Formula	Symmetry	Case	Method	Remark	Result	experimental value
Nb3Rh	Pm-3n	Au substituting for Rh, 12.5% Au	v2-sregTM	-	electronic DOS in a window of about ±0.4 eV centered on the Fermi energy 0.964 states/eV per atom	-
Lu2SiGeO7	Cm	-	r2SCAN	doubtful: two programs disagree under PBEsol	average nearest-neighbor distance around Ge (CN = 4) 1.743 Å	-
Ba2BiNbO6	C2/m	Sb_Bi, substituted fraction x = 1/4	mBEEF	doubtful: it includes the strain energy of another functional's geometry	substitutional energy -0.51 eV	-
ZB indium phosphide	-	Lu_In, substituted fraction x = 1/16	HSE06	-	substitutional energy -1.43 eV	-
silica	Pnnm	N_O (site 1 of 3), x_N = 6.25%	HSE06	-	calculated maximum gap around the Fermi energy 3.409 eV; calculated ε(lowest unoccupied) − ε(highest occupied) 2.928 eV; net magnetic moment of the simulation cell (spin only) 1 Bohr magnetons; maximum site-projected spin moment 0.614 Bohr magnetons	undoped SiO2 (quartz, P3121): band gap 9.0 eV (approximate)
Ti3TaRu4	P4/mmm	-	r2SCAN	-	ΔHf -0.74 eV atom⁻¹	-
ordered CuAlTe0.5Se0.5S	P1	-	PBEsol	-	hole effective mass mh* harmonically averaged over directions 0.415 m_0; CuAlSeS–CuAlTeS mixing energy (P-4 endmembers as reference) 4.624 meV per atom	-
Cs2RbInI4	P2/m	neutral Rb_Cs (site 2 of 2), 32 atoms per supercell, pure elements as reference	SCAN+rVV10	doubtful: it includes the strain energy of another functional's geometry	formation energy E_f 0.13 eV	-
ordered In0.25Ga0.25Al0.5N	Amm2	neutral Vac_Ga, 32 atoms per supercell, pure elements as reference	LDA	doubtful: it includes the strain energy of another functional's geometry	formation energy E_f 7.36 eV	-
Ta5RhPt4	P4/mmm	(101) surface, film 11.1 angstroms in thickness	HSE06	-	workfunction 4.56 eV	-
spinel tin nitride	Fd-3m	-	LDA	-	me* 0.10 m_0	-
AgCu4	P4/nmm	(100) surface, 10.8 Å film	r2SCAN	-	calculated E_gap 0.00 eV	-
HCrO2	Cc	neutral O_i, 32 atoms per supercell, pure elements as reference	r2SCAN+rVV10	-	formation energy E_f 3.15 eV	-
La3NbO7	Cmcm	Ir_Nb, substituted fraction x = 1/4	HSE06	-	a 11.11 Å; unit-cell edge length b 7.616 Å; cell length c 7.735 Å; mean dopant–neighbour distance over the 6 closest atoms 1.964 Å; volume change per atom -0.130 %	-
Bi3SbSe3Te3	Cm	As_Bi (site 1 of 3), substituted fraction x = 1/12	r2SCAN+D3(BJ)	-	a 7.314 Å; unit-cell edge length b 4.221 Å; cell length c 20.30 Å; mean dopant–neighbour distance over the 6 closest atoms 2.993 Å; volume change per atom -0.910 %	-
Ge2SbS3	P-1	Se_Sb, substituted fraction x = 1/6	mBEEF	doubtful: it includes the strain energy of another functional's geometry	substitutional energy 0.72 eV	-